DFT results

We ran DFT (PBE) on Nb7B6C3 (Cmmm) and found that its density is 7.36 g/cm³, its energy above competing phases is -11 meV/atom, its cohesive energy is 7.59 eV/atom and its states at Fermi level is 0.21 per eV per atom. We ran r2SCAN meta-GGA on Al2Co4MnTa (R-3m) and found that its density is 8.92 g/cm³, its cohesive energy is 5.10 eV/atom and its states at Fermi level is 0.294 per eV per atom. In the lab, MoB2 (R-3m) shows a density of 7.12 g/cm³ (rhomb). In the lab, MoB2 (hexagonal, P6/mmm) shows a cohesive energy of 6.55 eV per atom (atomization energy from thermochemical data at 298 K). When β-MoB2 (R-3m) is calculated with r2SCAN meta-GGA, the density is 7.14 g/cm³, the cohesive energy is 6.45 eV/atom and the states at Fermi level is 0.304 per eV per atom. Experimentally, NiS (millerite, R3m) has a cohesive energy of 4.12 eV per atom. Experimentally, NiS (phase not stated) has a density of 5.3 g/cm³. We ran r2SCAN meta-GGA on NiS (F-43m) and found that its density is 4.82 g/cm³, its cohesive energy is 4.22 eV/atom and its states at Fermi level is 0.957 per eV per atom. Experiment gives Se3SnTl4 (tetragonal, P4/ncc) a density of 8.25 g/cm³ (experimental density). When Se3SnTl4 (I4/mcm) is calculated with DFT (PBE), the density is 8.30 g/cm³, the energy above competing phases is 40 meV/atom, the cohesive energy is 2.73 eV/atom and the states at Fermi level is 0.01 per eV per atom. When CuO3V (Im-3) is calculated with DFT (PBE), the density is 5.61 g/cm³, the energy above competing phases is 137 meV/atom, the cohesive energy is 5.26 eV/atom and the states at Fermi level is 0.36 per eV per atom. Measurements on SrF2 (Fm-3m) find a density of 4.24 g/cm³ (fluorite) and a cohesive energy of 1534 kJ/mol (atomization energy of the solid, per formula unit). When fluorite-type strontium fluoride is calculated with r2SCAN+rVV10, the density is 4.36 g/cm³, the energy above competing phases is -860 meV/atom and the cohesive energy is 5.52 eV/atom. We ran r2SCAN+rVV10 on K2MnS2 (Ibam) and found that its density is 2.51 g/cm³, its energy above competing phases is -39 meV/atom and its cohesive energy is 3.64 eV/atom.